Computed values

DFT (r2SCAN) run on U-Fe-Ga compound UFeGa in P-62m finished: net spin moment = 0.20 μB per atom
DFT (r2SCAN) run on Zr-Fe-Co compound Zr2FeCo in P4/mmm finished: net spin moment = 0.34 μB per atom